Calculated properties

According to r²SCAN+rVV10, the Ba-Bi compound Ba3Bi2 (#164) (temperature: 300 K) has a lattice thermal conductivity κL of 0.91 W/m-K, a κL (isotopically pure) of 0.91 W/m-K, a phonon thermal conductivity for a grain size of 100 nm of 0.68 W/m-K, a lattice thermal diffusivity αL of 1.0 mm²/s, a CV of 0.89 MJ/(m³ K) and a heat-capacity-weighted anharmonic linewidth (% of frequency) of 3.1.
According to r²SCAN+rVV10, CrZr3S8 (chromium zirconium sulfide) (#166) (temperature: 600 K) (remark: metallic, and in good metals electrons carry most of the heat; the lattice part leaves out scattering by electrons, so may be too high) has a lattice thermal conductivity κL of 2.4 W/m-K, a κL (isotopically pure) of 2.4 W/m-K, a phonon thermal conductivity for a grain size of 100 nm of 1.8 W/m-K, a lattice thermal diffusivity αL of 1.3 mm²/s, a CV of 1.84 MJ/(m³ K) and a heat-capacity-weighted anharmonic linewidth (% of frequency) of 6.4.
According to r²SCAN+rVV10, Ga2Mg2Se3S2 (#164) (temperature: 600 K) has a lattice thermal conductivity (κl) along [100] of 5.4 W/m-K and a κL along b of 5.4 W/m-K.
According to r²SCAN+rVV10, Ca4Sb2Te (#122) (temperature: 600 K) has a lattice thermal conductivity κL of 0.97 W/m-K, a κL (isotopically pure) of 0.97 W/m-K, a phonon thermal conductivity for a grain size of 100 nm of 0.84 W/m-K, a lattice thermal diffusivity αL of 0.70 mm²/s, a CV of 1.37 MJ/(m³ K) and a heat-capacity-weighted anharmonic linewidth (% of frequency) of 4.3.
At the DFT (r2SCAN) level, BiGaCrO6 (bismuth gallium chromium oxide) (#102) (temperature: 300 K) shows a lattice thermal conductivity (κl) along [100] of 7.8 W/m-K, a κL along b of 7.8 W/m-K and a c-axis phonon thermal conductivity kph of 7.6 W/m-K.
According to DFT (r2SCAN), Cr5B3 (chromium boride) (#140) (temperature: 600 K) (remark: metallic, and in good metals electrons carry most of the heat; the lattice part leaves out scattering by electrons, so may be too high) has a lattice thermal conductivity (κl) along [100] of 26 W/m-K, a κL along b of 26 W/m-K and a c-axis phonon thermal conductivity kph of 20 W/m-K.
At the r²SCAN+rVV10 level, W7MoSe16 (P-6m2) (at 300 K) shows a lattice thermal conductivity κL of 32 W/m-K, a κL (isotopically pure) of 34 W/m-K, a phonon thermal conductivity for a grain size of 100 nm of 12 W/m-K, a lattice thermal diffusivity αL of 17 mm²/s, a CV of 1.85 MJ/(m³ K) and a heat-capacity-weighted anharmonic linewidth (% of frequency) of 0.22.
At the DFT (r2SCAN) level, SrSnS3 (Pnma) (at 600 K) shows a lattice thermal conductivity (κl) along [100] of 0.91 W/m-K, a κL along b of 1.8 W/m-K and a c-axis phonon thermal conductivity kph of 0.99 W/m-K.
At the DFT (r2SCAN) level, BaMg2Al2N4 (barium magnesium aluminum nitride) (#8) (temperature: 300 K) shows a lattice thermal conductivity κL of 13 W/m-K, a κL (isotopically pure) of 13 W/m-K, a phonon thermal conductivity for a grain size of 100 nm of 6.9 W/m-K, a lattice thermal diffusivity αL of 5.4 mm²/s, a CV of 2.34 MJ/(m³ K) and a heat-capacity-weighted anharmonic linewidth (% of frequency) of 0.96.
According to r²SCAN+U, Mg14CoVO16 (Pmmm) (at 300 K) has a lattice thermal conductivity κL of 33 W/m-K, a κL (isotopically pure) of 34 W/m-K, a phonon thermal conductivity for a grain size of 100 nm of 14 W/m-K, a lattice thermal diffusivity αL of 10 mm²/s, a CV of 3.30 MJ/(m³ K) and a heat-capacity-weighted anharmonic linewidth (% of frequency) of 0.75.
According to r²SCAN+rVV10, TaAg3Se2S2 (#35) (temperature: 300 K) has a lattice thermal conductivity κL of 1.4 W/m-K, a κL (isotopically pure) of 1.4 W/m-K, a phonon thermal conductivity for a grain size of 100 nm of 0.94 W/m-K, a lattice thermal diffusivity αL of 1.0 mm²/s, a CV of 1.38 MJ/(m³ K) and a heat-capacity-weighted anharmonic linewidth (% of frequency) of 3.4.
According to DFT (r2SCAN), Cu3Sr2O4Cl2 (#139) (temperature: 300 K) has a lattice thermal conductivity κL of 4.1 W/m-K, a κL (isotopically pure) of 4.1 W/m-K, a phonon thermal conductivity for a grain size of 100 nm of 3.3 W/m-K, a lattice thermal diffusivity αL of 2.0 mm²/s, a CV of 2.08 MJ/(m³ K) and a heat-capacity-weighted anharmonic linewidth (% of frequency) of 2.8.